Relaxed structures from a DFT study of As on Al's site at the Al core of the 90° Shockley partial in AlAs (F-43m)

They can include metastable forms and reference structures, such as a clean host or a free molecule. Learned potentials proposed many of the starting structures, and made any amorphous part.

The defect in the dipole's cell (Al287As289), relaxed in r2SCAN:
576
Lattice="19.6482 -19.728 0.0167 22.0094 19.728 -0.0284 0 0 16.0645" pbc="T T T"
Al 24.927 -12.707 0.006
As 10.988 -10.259 0.011
As 17.979 -10.269 0.006
As 24.9 -10.258 0.004
Al 20.303 -9.453 0.006
Al 27.208 -9.457 0.003
As 20.34 -6.99 0.01
As 27.225 -7.004 0.008
Al 22.661 -6.167 0.007
Al 29.534 -6.219 0.026
Al 15.717 -6.146 0.001
As 29.595 -3.754 0.017
As 15.85 -3.688 -0.001
As 22.792 -3.702 0.005
Al 18.212 -2.869 0.007
Al 25.114 -2.867 -0.004
As 18.58 -0.426 0.002
As 35.473 2.835 0.002
As 7.657 2.894 0.019
As 21.203 2.874 0.002
As 14.436 3.021 0.019
Al 23.531 3.715 -0.003
Al 16.715 3.765 0.019
As 30.653 6.119 0.032
As 16.768 6.207 0.018
As 23.641 6.174 0
Al 12.175 6.998 -0.001
Al 19.063 7.009 0.007
Al 25.969 6.993 0.002
Al 32.989 6.979 -0.004
As 12.16 9.434 0.001
As 19.075 9.461 0.009
As 26.003 9.458 -0.005
Al 14.463 10.225 0.034
Al 21.374 10.29 -0.005
Al 28.33 10.287 0.003
As 21.329 12.751 -0.013
As 28.302 12.755 -0.016
Al 16.719 13.491 -0.002
Al 23.637 13.577 -0.02
Al 7.957 0.433 0.077
Al 30.637 3.636 0.093
As 14.429 12.67 0.075
Al 31.907 -3.014 0.22
Al 13.989 0.624 0.28
As 32.451 -0.613 0.715
Al 11.683 0.622 1.433
As 34.767 -0.604 1.761
As 12.269 -3.581 1.871
As 28.841 -0.473 1.946
Al 24.372 0.426 1.94
Al 39.326 0.434 1.944
As 22.003 19.309 1.937
As 16.978 -16.841 2.001
Al 19.294 -16.015 2.004
As 19.176 -13.558 2.009
As 26.068 -13.517 2.003
Al 14.479 -12.756 2.013
Al 21.488 -12.738 2.012
As 14.476 -10.274 2.009
As 21.453 -10.279 2.013
As 28.337 -10.265 2.011
Al 23.76 -9.455 2.018
Al 30.654 -9.518 2.02
Al 9.829 -9.395 2.024
Al 16.814 -9.446 2.016
As 30.641 -7.085 2.021
As 16.856 -6.976 2.023
As 23.789 -6.997 2.015
As 9.842 -6.902 2.008
Al 19.195 -6.162 2.02
Al 26.096 -6.187 2.013
Al 12.195 -6.064 1.955
As 5.033 -3.666 2.011
As 19.33 -3.698 2.026
As 26.193 -3.724 2.006
Al 35.145 -3.032 2.015
Al 21.671 -2.866 2.011
Al 28.499 -2.933 2.017
Al 7.361 -2.792 2.038
Al 14.71 -2.817 1.995
As 22.021 -0.414 1.995
Al 4.646 0.427 2.02
Al 17.555 0.409 2.046
As 4.233 2.873 1.988
As 10.986 2.947 1.958
As 17.785 2.87 2.025
As 24.698 2.876 1.995
Al 34.197 3.589 2.013
Al 20.084 3.706 2.019
Al 27.064 3.682 2.002
Al 6.493 3.767 1.988
Al 13.254 3.805 1.996
As 34.149 6.087 1.995
As 13.307 6.24 2.022
As 20.187 6.166 2.016
As 27.144 6.152 2.006
Al 8.714 7.026 1.983
Al 15.615 6.994 2.025
Al 22.494 7.003 2.01
Al 29.488 6.966 2.044
As 15.617 9.437 2.038
As 22.526 9.465 2.006
As 29.516 9.453 2.013
Al 17.913 10.258 2.017
Al 24.842 10.294 2.003
As 17.868 12.712 2.014
As 24.811 12.759 1.992
Al 20.158 13.552 1.997
Al 27.133 13.597 1.995
As 20.038 16.011 1.978
Al 22.327 16.854 1.968
Al 32.932 -6.301 2.123
As 15.282 -0.423 2.085
As 31.766 2.781 2.146
As 7.018 -0.347 2.166
As 32.887 -3.865 2.254
Al 31.079 0.408 2.462
As 11.813 -0.392 3.721
Al 11.202 -2.764 3.934
As 38.114 -0.423 3.893
Al 27.699 0.415 3.905
Al 35.742 0.42 3.871
As 20.44 -16.851 4.011
Al 22.743 -16.027 4.018
As 15.678 -13.561 4.016
As 22.63 -13.57 4.02
Al 18.007 -12.738 4.017
Al 24.927 -12.743 4.029
As 10.992 -10.274 4.024
As 17.981 -10.276 4.02
As 24.886 -10.293 4.026
Al 20.305 -9.458 4.023
Al 27.187 -9.491 4.022
Al 13.317 -9.4 4.011
As 27.183 -7.052 4.023
As 20.343 -6.997 4.023
As 13.338 -6.911 3.996
Al 29.498 -6.336 4.028
Al 22.661 -6.173 4.026
Al 15.698 -6.123 4.03
Al 8.685 -6.01 4.02
As 29.49 -3.917 4.009
As 36.278 -3.772 4.041
As 15.803 -3.656 4.047
As 22.786 -3.711 4.019
As 8.716 -3.496 4.014
Al 3.788 -2.872 4.009
Al 18.187 -2.853 4.032
Al 25.102 -2.882 4.012
As 3.424 -0.422 3.962
As 25.397 -0.425 3.983
Al 1.108 0.422 3.967
Al 20.92 0.419 4.037
As 28.214 2.839 4.032
As 14.337 2.863 3.985
As 21.218 2.872 4.022
As 35.452 2.864 4.001
As 7.574 3.019 4.007
Al 16.633 3.687 4.02
Al 23.544 3.71 4.009
Al 37.794 3.705 3.976
Al 9.871 3.794 3.978
As 16.728 6.147 4.03
As 9.863 6.238 3.978
As 23.654 6.174 4.013
Al 12.161 7.02 4.023
Al 19.03 6.973 4.021
Al 25.982 7.003 4.011
Al 32.991 6.964 4.01
As 19.055 9.43 4.02
As 12.151 9.456 4.026
As 26.024 9.475 4.007
Al 21.356 10.269 4.013
Al 28.355 10.323 4.013
As 21.313 12.729 4.004
As 28.36 12.809 3.998
Al 16.718 13.501 4.03
Al 23.619 13.559 3.998
As 23.492 16.016 3.98
Al 18.875 16.852 3.976
As 18.579 -0.411 4.096
Al 14.107 0.389 4.065
Al 30.623 3.628 4.142
As 30.649 6.111 4.074
Al 14.465 10.211 4.052
As 14.445 12.646 4.09
Al 8.063 0.62 4.232
Al 31.703 -3.04 4.258
As 31.193 -0.624 4.786
Al 10.361 0.602 5.405
As 28.875 -0.617 5.784
As 34.809 -0.478 5.915
Al 39.276 0.42 5.911
As 21.961 19.307 5.922
As 16.952 -16.85 6.014
Al 19.274 -16.024 6.019
As 19.166 -13.564 6.028
As 26.066 -13.534 6.049
Al 14.513 -12.717 6.026
Al 21.483 -12.75 6.032
As 21.445 -10.29 6.034
As 28.337 -10.277 6.029
As 14.49 -10.246 6.019
Al 23.757 -9.479 6.042
Al 9.83 -9.404 6.031
Al 16.826 -9.438 6.027
As 16.867 -6.976 6.027
As 23.776 -7.021 6.038
As 9.841 -6.915 6.023
Al 19.202 -6.162 6.031
Al 26.082 -6.219 6.035
Al 12.186 -6.061 6.022
As 26.156 -3.766 6.028
As 4.999 -3.706 6.008
As 19.338 -3.704 6.03
As 12.246 -3.574 6.029
Al 28.464 -3.037 6.006
Al 21.676 -2.87 6.029
Al 35.122 -2.943 6.031
Al 7.312 -2.813 5.996
As 6.727 -0.421 5.98
As 22.032 -0.422 6.04
Al 4.456 0.401 6.012
Al 24.35 0.438 6.011
As 4.217 2.867 6.011
As 10.987 2.934 5.955
As 17.75 2.863 6.034
As 24.683 2.885 6.024
Al 6.489 3.746 6.04
Al 13.273 3.724 5.998
Al 20.065 3.691 6.024
Al 27.035 3.705 6.018
Al 34.275 3.701 6.043
As 13.294 6.177 6.014
As 20.175 6.154 6.028
As 27.134 6.168 6.025
As 34.196 6.166 6.019
Al 8.715 7.006 5.995
Al 15.596 6.97 6.038
Al 22.487 6.987 6.02
As 22.517 9.449 6.019
As 29.511 9.463 6.027
Al 17.906 10.235 6.029
Al 24.834 10.275 6.014
As 17.87 12.685 6.026
As 24.795 12.735 6.003
Al 20.151 13.549 6.01
Al 27.115 13.569 6
As 20.025 16.01 5.988
Al 22.313 16.851 5.984
Al 30.647 -9.504 6.051
As 30.638 -7.065 6.057
Al 32.94 -6.298 6.11
Al 14.659 -2.794 6.072
Al 17.376 0.416 6.091
Al 29.476 6.985 6.058
As 15.608 9.417 6.056
As 32.904 -3.858 6.19
As 14.991 -0.349 6.216
As 31.944 2.836 6.165
Al 32.595 0.455 6.472
As 10.181 -0.405 7.701
Al 10.822 -2.778 7.933
Al 27.934 0.419 7.912
Al 35.955 0.398 7.881
As 20.426 -16.856 8.026
Al 22.734 -16.035 8.034
As 15.678 -13.555 8.037
As 22.636 -13.574 8.041
Al 18.007 -12.733 8.038
As 10.988 -10.261 8.048
As 17.977 -10.27 8.04
Al 20.301 -9.453 8.041
Al 27.206 -9.468 8.038
Al 13.322 -9.418 8.032
As 20.34 -6.99 8.044
As 27.226 -7.012 8.043
As 13.361 -6.942 8.015
Al 22.66 -6.168 8.043
Al 8.605 -6.128 8.028
Al 15.714 -6.144 8.037
As 36.27 -3.798 8.02
As 8.51 -3.68 8.012
As 15.846 -3.688 8.039
As 22.792 -3.703 8.04
Al 3.796 -2.872 8.023
Al 18.207 -2.871 8.043
Al 25.112 -2.867 8.029
As 3.337 -0.442 7.999
As 18.569 -0.427 8.05
As 25.553 -0.42 7.96
As 38.256 -0.435 7.96
Al 7.844 0.335 7.989
Al 1.037 0.41 7.988
Al 20.892 0.42 8.028
As 7.639 2.829 7.992
As 35.47 2.834 8.035
As 21.199 2.871 8.036
As 28.244 2.86 8.004
As 14.403 3.004 8.033
Al 23.527 3.711 8.03
Al 37.796 3.711 8.009
Al 9.875 3.76 7.958
Al 16.688 3.751 8.043
As 9.854 6.203 7.993
As 16.754 6.194 8.047
As 23.637 6.169 8.033
Al 12.16 6.979 8.02
Al 19.05 6.997 8.038
Al 25.966 6.987 8.034
Al 32.989 6.977 8.03
As 12.153 9.418 8.029
As 19.063 9.449 8.04
As 25.999 9.449 8.027
Al 21.363 10.277 8.027
Al 28.325 10.278 8.035
As 21.313 12.735 8.019
As 28.293 12.74 8.016
Al 16.715 13.482 8.028
Al 23.619 13.559 8.011
As 23.494 16.014 7.991
Al 18.876 16.829 8.001
Al 24.94 -12.753 8.067
As 24.905 -10.292 8.053
Al 29.534 -6.222 8.059
As 29.599 -3.754 8.05
Al 30.636 3.635 8.125
As 30.653 6.119 8.065
Al 14.455 10.215 8.064
As 14.425 12.661 8.106
Al 31.915 -3.02 8.255
Al 13.945 0.608 8.309
As 32.468 -0.612 8.758
Al 11.606 0.612 9.417
As 34.77 -0.615 9.778
As 12.244 -3.544 9.904
As 16.973 -16.844 10.036
Al 19.288 -16.017 10.037
As 19.173 -13.559 10.043
Al 14.478 -12.756 10.046
Al 21.486 -12.741 10.042
As 14.474 -10.274 10.043
As 21.452 -10.282 10.045
As 28.333 -10.298 10.04
Al 30.648 -9.534 10.048
Al 16.812 -9.446 10.049
As 23.79 -7.004 10.048
As 9.838 -6.897 10.04
Al 26.096 -6.191 10.045
Al 12.184 -6.037 9.99
As 4.991 -3.705 10.038
As 26.194 -3.727 10.037
Al 35.144 -3.046 10.046
Al 21.669 -2.865 10.043
Al 28.499 -2.935 10.049
Al 7.284 -2.767 9.995
Al 14.693 -2.814 10.028
As 28.843 -0.475 9.971
As 6.829 -0.398 10.005
As 22.019 -0.414 10.029
Al 4.55 0.365 9.958
Al 24.369 0.427 9.973
Al 39.31 0.43 9.988
As 4.219 2.829 10.014
As 24.697 2.877 10.028
As 10.979 2.952 9.963
Al 6.519 3.608 10.011
Al 34.196 3.589 10.046
Al 20.072 3.701 10.048
Al 27.063 3.683 10.034
Al 13.248 3.804 10.016
As 34.148 6.087 10.029
As 13.302 6.237 10.047
As 20.178 6.159 10.046
As 27.143 6.152 10.039
Al 8.71 6.987 10.001
Al 22.486 6.994 10.042
As 22.516 9.453 10.038
As 29.515 9.453 10.046
Al 17.909 10.253 10.049
Al 24.832 10.279 10.034
As 17.863 12.707 10.048
As 24.793 12.737 10.022
Al 20.153 13.546 10.029
Al 27.111 13.574 10.026
As 20.029 16.005 10.012
Al 22.317 16.846 9.999
As 21.975 19.302 9.992
As 26.089 -13.635 10.061
Al 23.762 -9.463 10.051
Al 9.828 -9.391 10.058
As 30.638 -7.098 10.052
As 16.854 -6.977 10.057
Al 19.193 -6.162 10.052
As 19.329 -3.699 10.059
As 15.234 -0.415 10.132
Al 17.52 0.408 10.086
As 17.769 2.867 10.051
Al 15.611 6.99 10.055
Al 29.488 6.967 10.076
As 15.613 9.433 10.069
Al 32.928 -6.311 10.155
As 31.764 2.783 10.179
As 32.885 -3.874 10.291
Al 31.076 0.41 10.494
As 11.696 -0.326 11.785
As 38.109 -0.423 11.941
Al 27.701 0.415 11.931
Al 35.732 0.417 11.915
As 20.444 -16.855 12.042
Al 22.745 -16.028 12.029
As 15.677 -13.563 12.049
As 22.632 -13.573 12.048
Al 24.937 -12.771 12.047
Al 18.005 -12.739 12.049
Al 27.188 -9.503 12.048
Al 13.315 -9.394 12.042
As 13.334 -6.902 12.023
Al 8.676 -5.988 12.042
As 29.487 -3.923 12.04
As 22.786 -3.709 12.048
As 8.688 -3.467 11.994
Al 3.786 -2.877 12.034
Al 25.102 -2.881 12.041
Al 11.165 -2.73 11.968
As 3.433 -0.427 11.997
As 25.4 -0.425 12.013
Al 1.116 0.416 12.005
As 14.329 2.875 12.016
As 35.45 2.861 12.034
Al 23.541 3.71 12.04
Al 37.793 3.703 12.01
Al 9.948 3.808 12.011
As 9.868 6.241 12.012
As 23.652 6.175 12.044
Al 25.981 7.003 12.044
Al 32.991 6.967 12.044
As 26.024 9.476 12.039
Al 21.356 10.269 12.046
Al 28.355 10.324 12.046
As 21.312 12.729 12.038
As 28.358 12.811 12.027
Al 23.618 13.558 12.027
As 23.49 16.015 12.012
Al 18.875 16.852 12.011
As 10.99 -10.269 12.058
As 17.98 -10.277 12.051
As 24.891 -10.315 12.052
Al 20.303 -9.459 12.052
As 27.183 -7.063 12.053
As 20.343 -6.998 12.054
Al 29.497 -6.344 12.059
Al 22.66 -6.17 12.052
Al 15.696 -6.12 12.062
As 36.277 -3.77 12.077
As 15.799 -3.653 12.076
Al 18.183 -2.854 12.064
As 18.57 -0.411 12.124
Al 14.04 0.406 12.1
Al 20.914 0.42 12.068
As 28.214 2.839 12.063
As 21.213 2.873 12.051
As 7.664 2.957 12.124
Al 16.631 3.689 12.051
As 16.727 6.149 12.061
As 30.649 6.113 12.107
Al 12.172 7.023 12.053
Al 19.03 6.973 12.053
As 19.056 9.43 12.053
As 12.152 9.457 12.058
Al 14.467 10.211 12.084
As 14.445 12.646 12.123
Al 16.719 13.501 12.064
Al 30.622 3.63 12.175
Al 31.698 -3.045 12.293
As 8.306 0.611 12.444
As 31.183 -0.626 12.816
Al 10.486 0.718 13.661
As 28.875 -0.621 13.812
As 16.959 -16.85 14.047
Al 19.282 -16.025 14.049
As 14.491 -10.247 14.046
As 9.835 -6.897 14.05
Al 12.185 -6.053 14.05
As 5.027 -3.671 14.037
As 12.241 -3.562 14.047
Al 28.462 -3.042 14.037
Al 7.357 -2.811 14.004
As 34.798 -0.476 13.956
Al 4.511 0.449 13.994
Al 24.354 0.438 14.04
Al 39.297 0.422 13.957
As 4.23 2.895 14.034
As 11.049 3.041 14.034
Al 27.035 3.706 14.05
Al 8.725 7.012 14.033
Al 24.843 10.288 14.046
As 24.81 12.754 14.034
Al 20.159 13.558 14.043
Al 27.132 13.59 14.03
As 20.035 16.02 14.023
Al 22.325 16.859 14.017
As 22.001 19.317 13.983
As 19.166 -13.566 14.059
As 26.077 -13.537 14.075
Al 14.513 -12.718 14.057
Al 21.481 -12.749 14.058
As 21.445 -10.289 14.062
As 28.34 -10.274 14.06
Al 23.753 -9.472 14.056
Al 30.65 -9.502 14.085
Al 9.828 -9.392 14.063
Al 16.826 -9.438 14.058
As 30.639 -7.064 14.089
As 16.868 -6.976 14.055
As 23.774 -7.015 14.061
Al 32.94 -6.297 14.143
Al 19.203 -6.162 14.061
Al 26.082 -6.219 14.061
As 26.154 -3.767 14.057
As 19.34 -3.704 14.059
Al 21.678 -2.869 14.059
Al 35.118 -2.94 14.067
Al 14.659 -2.789 14.102
As 6.837 -0.358 14.128
As 22.037 -0.421 14.065
Al 17.37 0.421 14.116
As 17.752 2.868 14.064
As 24.683 2.887 14.054
Al 6.507 3.746 14.119
Al 20.068 3.695 14.055
Al 34.273 3.699 14.077
Al 13.344 3.773 14.05
As 13.315 6.214 14.053
As 20.179 6.159 14.06
As 27.135 6.17 14.058
As 34.196 6.165 14.05
Al 15.617 6.992 14.073
Al 22.491 6.994 14.052
Al 29.477 6.989 14.092
As 15.619 9.434 14.09
As 22.525 9.458 14.051
As 29.512 9.468 14.06
Al 17.917 10.248 14.062
As 17.877 12.697 14.06
As 32.902 -3.858 14.223
As 14.977 -0.34 14.233
As 31.941 2.837 14.196
Al 32.577 0.453 14.508
As 10.239 -0.415 15.826
Al 27.94 0.419 15.947
Al 35.95 0.397 15.924
As 13.365 -6.948 16.036
Al 10.858 -2.806 15.984
As 25.557 -0.42 15.989
As 38.256 -0.431 15.991
Al 1.133 0.418 16.033
As 28.245 2.86 16.036
Al 37.799 3.711 16.04
Al 9.902 3.811 16.04
As 9.863 6.243 16.043
As 23.52 16.037 16.026
Al 18.879 16.834 16.034
As 20.441 -16.855 16.056
Al 22.738 -16.023 16.067
As 15.68 -13.554 16.067
As 22.637 -13.563 16.067
Al 18.008 -12.733 16.069
Al 13.324 -9.422 16.059
Al 8.614 -6.116 16.065
As 36.271 -3.789 16.055
As 8.524 -3.655 16.053
Al 3.825 -2.857 16.056
As 3.498 -0.401 16.057
Al 20.9 0.422 16.053
